Computed values

Crystal  Case  Theory  Stretched C-H bond length in the TS geometry (bond breaking) [Å]  Rigid-slab imaginary frequency at the first-order saddle point, given as a positive number [cm-1]  net Bader charge of the adsorbate at the transition state [e]  ZPE difference between transition state and initial state [eV]
elementary step cyclo[CH2CH2CH2CHCHCH]* → 1,3-CHD* + H* over Ru(10-11)  chd: 1,3-cyclohexadiene  rev-vdW-DF2  1.44  661  -0.31  -0.09
surface reaction CH3CH2OH_ads → CH3CHOH_ads + H_ads on Rh(111) with 6.0 × 10¹⁴ cm⁻² of preadsorbed Cl  A = 1.01 nm²  rev-vdW-DF2  1.58  860  0.11  -0.18
the reaction CCHCHCHC(C)O* → CCHCHCC(C)O* + H* on Ir(211)  -  rev-vdW-DF2  1.43  785  -0.83  -0.15
CH3CH(CH2)OH(ads) → CH3C(CH2)OH(ads) + H(ads) on the Mo(110) surface  -  rev-vdW-DF2  1.44  799  -0.70  -0.17
CHCHCCHCHO(ads) → CHCHCCHCO(ads) + H(ads) on the Cu(111) surface  -  rev-vdW-DF2  1.80  492  -1.05  -0.20